First-principles data

Within r2SCAN+rVV10, a Ge atom (bonded to 4 Cl, and to Ir of the surface) of intact adsorbed GeCl4 on adsorbate-free Ir (111) facet (areal coverage of 0.98 per square nanometer) (remark: partly dissociated, with a bond stretched by over 18%; at best metastable, as a reacted form is lower) is found to have a shortest Ge–Cl bond of 2.15 Å, a largest bond length d(Ge–Cl) of 2.56 Å, a bond length between adsorbate Ge and surface Ir of 2.40 Å and a Δz above the uppermost heavy atom of the adsorbate-free surface of 2.4 Å.